First-principles data

[r2SCAN+U] K2Cr3F9 (Cm): magnetization M = 0.79 μ_B/atom
[r2SCAN+U] Fe₇CuO₁₂ (C2): magnetization M = 0.35 μ_B/atom
[DFT (PBE)] BeMgNa₂N₂ (Cmc2₁): magnetization M = 0.00 μ_B/atom
[r2SCAN meta-GGA] PtHfTe (P4/nmm): magnetization M = 0.00 μ_B/atom
[r2SCAN+rVV10] VCsCl₃ (Pm3̄m): magnetization M = 0.00 μ_B/atom
[r2SCAN+rVV10] Sr3CdO4 (R-3m): magnetization M = 0.00 μ_B/atom
[DFT (PBE)] Ir₃YbB₂ (P6/mmm): magnetization M = 0.03 μ_B/atom
[r2SCAN meta-GGA] Rh₂Fe₄Y (P4₂/mnm): magnetization M = 1.79 μ_B/atom
[r2SCAN meta-GGA] ZnCo₈Fe₁₄Zr₆ (F4̄3m): magnetization M = 1.51 μ_B/atom
[r2SCAN meta-GGA] BeLiPO₄ (P2₁/c): magnetization M = 0.00 μ_B/atom
[HSE06 hybrid DFT] Li2HfF6 (P-31m): magnetization M = 0.00 μ_B/atom
[r2SCAN meta-GGA] Fe₄HfLu (F4̄3m): magnetization M = 1.19 μ_B/atom
[r2SCAN meta-GGA] AlRhTi (Pnma): magnetization M = 0.14 μ_B/atom
[r2SCAN meta-GGA] Mn₂LiGe (Cmcm): magnetization M = 0.00 μ_B/atom
[r2SCAN meta-GGA] ZrScAs₂ (R3̄m): magnetization M = 0.00 μ_B/atom
[DFT (PBE)] CaLi₂Po₂ (P3̄m1): magnetization M = 0.00 μ_B/atom
[HSE06 hybrid DFT] K2LiPS4 (P-42m): magnetization M = 0.00 μ_B/atom
[r2SCAN+U] Li2VO(PO4) (C2/c): magnetization M = 0.00 μ_B/atom
[r2SCAN meta-GGA] Mn₂Ti (P6₃/mmc): magnetization M = 0.00 μ_B/atom
[HSE06 hybrid DFT] MgSeO4 (Cmcm): magnetization M = 0.00 μ_B/atom
[r2SCAN+rVV10] Mg₅Te₃O₁₂ (P1): magnetization M = 0.00 μ_B/atom
[r2SCAN meta-GGA] ZnB₂C₂ (Pnnm): magnetization M = 0.00 μ_B/atom
[DFT (PBE)] Th₃SiAs₂ (P4/nmm): magnetization M = 0.00 μ_B/atom
[DFT (PBE)] Ti₃Ce₂Ge₄ (P2₁/c): magnetization M = 0.00 μ_B/atom